Computed values

* HfTiZnCu [P4mm, #99]: r2SCAN resistivity at 300 K 23.1 μΩ cm
* VTaCN [P31m]: r2SCAN resistivity at 300 K 81.7 μΩ cm
* BaCuGe [P63/mmc]: r2SCAN resistivity at 300 K 30.6 μΩ cm
* Hf2TiZrN4 [P2/m], on the lattice of Hf2TiNbN4: PBEsol resistivity at 300 K 13.9 μΩ cm